r2SCAN+rVV10//rev-vdW-DF2 predicts that RuCl₂(CO)₂ on the (0001) surface of ruthenium precovered with 4.9 iodine atoms per nm² (1.02 nm² cell) (remark: the same calculation in rev-vdW-DF2 missed its lab check on clean surfaces; it binds differently on the clean surface) has an E_ads − E_ads(clean surface), positive if weaker of 2.42 eV.

r2SCAN+rVV10//rev-vdW-DF2 predicts that H₂ on the (110) surface of molybdenum precovered with 8.9 chlorine atoms per nm² (1.12 nm² cell) (remark: the same calculation in rev-vdW-DF2 missed its lab check on clean surfaces; it may split as it lands; it binds differently on the clean surface) has an E_ads − E_ads(clean surface), positive if weaker of 0.44 eV.

r2SCAN+rVV10//rev-vdW-DF2 predicts that NH₃ adsorbed on a (111) rhodium surface already carrying 1.3 acetylacetonate groups per square nanometer (1.57 nm² cell, acac: acetylacetonate) (remark: the same calculation in rev-vdW-DF2 missed its lab check on clean surfaces; the slab's lower magnetic state isn't used; the clean surface's cell may differ in width) has an E_ads − E_ads(clean surface), positive if weaker of -0.17 eV.

RPBE//rev-vdW-DF2 predicts that Ni(CO)₄* on Al/Ni-terminated NiAl(110) precovered with 12.8 Al*/nm² (0.94 nm² cell) (remark: the same calculation in rev-vdW-DF2 missed its lab check on clean surfaces; the surface itself rearranges; an adsorbed state may be short-lived; it binds differently on the clean surface) has an E_ads − E_ads(clean surface), positive if weaker of -0.01 eV.